First-principles data

formula & space group & functional & D_calc [g/cc] & ⟨d_NN⟩ [Å] & length of lattice vector a [Å] & unit-cell parameter b [Å] & cell parameter along the c axis [Å] & conventional unit cell angle β [°] \\
\hline
SnGeSb₄S₈ & Cm & rev-vdW-DF2 & 4.634 & 2.663 & 25.47 & 3.904 & 6.766 & 95.14 \\
AlInGa₂SbAs₃ & Pm & GGA-PBEsol & 5.116 & 2.493 & 6.852 & 4.149 & 7.168 & 90.01 \\